{"compound": "In2GaAlAs4", "space_group": "P-4m2, #115", "system": "on the lattice of In2GaAlSb4", "method": "SCAN0", "remark": "doubtful: the run may have ended in a false, metastable or unconverged electronic or spin state", "calculated minimum vertical band gap [eV]": 0.650}
{"compound": "KRb2CuO2", "space_group": "I4/mmm", "method": "DFT-HSE06", "calculated minimum vertical band gap [eV]": 2.560}